Calculations on an O atom (neighbours Zn at 1.90 Å (which has 4 O), Ga at 1.95 Å (5 O), Zn at 1.98 Å (4 O), In at 2.32 Å (6 O)) in low-density a-InGaZnO$_4$ (ρ = 5.53 g/cm³) (defect-free, quenched sample 1, 1 eV broadening, energy scale calibrated to ZnO's measured peak) with r2SCAN with half a core hole (remark: not checked against measurements; a learned potential made the glass) yield a maximum cross-section σ$_{max}$ of the 1st of 3 O K-edge absorption peaks of 1.18 Mb, a peak absorption cross section at the oxygen K edge (2nd peak out of 3) of 1.04 Mb and an O K-edge XANES intensity at the top of peak 3 of 3 (as a cross section) of 0.52 Mb.